Calculated properties

* Zr6CoBi2 (P-62m): r²SCAN bulk modulus 113 GPa
* SrC4H4O6·H2O (P21): HSE computed band gap 6.52 eV